one-shot HSE06 on r2SCAN+rVV10 orbitals and geometries gives a free-standing (100) film of 6 cation layers cut from polar orthorhombic (Pca21) HfO2 (polar axis c, 1×2 cell, bare, doped with 2 Sm for Hf and 1 O vacancy per 51 Å² cell, dopants in the outermost cation layer) (remark: the same calculation in r2SCAN+rVV10 missed its lab check; the doped film is only metastable; the doped film is only metastable with the dopants in the middle; includes a rearrangement of a face with the dopants in the middle) a segregation energy from the film's middle (negative if favorable) of -0.728 eV per Sm.